h-BN [P63/mmc], +1.5% uniaxial strain along [1-100] by r²SCAN+rVV10 (remark: doubtful) => hole mass (harmonic mean over directions) 1.084 m_e
trigonal Cs$_{3}$SbAsBr$_{9}$ [#156], using the Cs$_{3}$SbAsI$_{9}$ cell parameters by PBE+D3(BJ) => hole mass (harmonic mean over directions) 2.263 m_e
tetragonal HfGeO$_{4}$ [#115] by r2SCAN (remark: doubtful) => hole mass (harmonic mean over directions) 1.582 m_e
trigonal TiSnS$_{4}$ [#156] by PBE (remark: doubtful) => hole mass (harmonic mean over directions) 0.243 m_e
Ge3SiO8 [C2/m], +1% uniaxial strain along [001] by LAK => hole mass (harmonic mean over directions) 1.339 m_e, energy relative to the unstrained cell 0.586 meV/atom, uniaxial stress, positive in tension 2.806 GPa
monoclinic In$_{3}$Ga$_{2}$AlP$_{6}$ [#5] by LDA => hole mass (harmonic mean over directions) 0.182 m_e
orthorhombic CsRb$_{5}$Au$_{2}$Ge$_{8}$ [#25], under biaxial strain of -1.6% in the (001) plane by PBEsol => hole mass (harmonic mean over directions) 0.471 m_e, energy relative to the unstrained cell 2.353 meV/atom, mean in-plane stress, positive in tension -0.661 GPa
orthorhombic BaSr$_{2}$Ti$_{3}$O$_{9}$ [#65] by WC (remark: doubtful) => hole mass (harmonic mean over directions) 1.106 m_e
hexagonal TiSiC$_{2}$ [#186], under biaxial strain of -3% in the (0001) plane by PBE => hole mass (harmonic mean over directions) 0.338 m_e, energy relative to the unstrained cell 24.53 meV/atom, mean in-plane stress, positive in tension -11.49 GPa
tetragonal TeMoO$_{6}$ [#127] by r2SCAN (remark: doubtful) => hole mass (harmonic mean over directions) 1.668 m_e
trigonal ordered In$_{0.5}$Sc$_{0.5}$N [#156] by PBE => hole mass (harmonic mean over directions) 0.615 m_e
orthorhombic BAl$_{2}$P$_{2}$As [#44] by PBE => hole mass (harmonic mean over directions) 0.308 m_e